First-principles data

Formula  Symmetry  Theory  Remark  Energy of mixing from ZrSe3 and TiSe3 in the P21/m structure [meV/atom]
ZrTiSe6  Pm  r²SCAN-L  doubtful: it includes the strain energy of another functional's geometry  10.98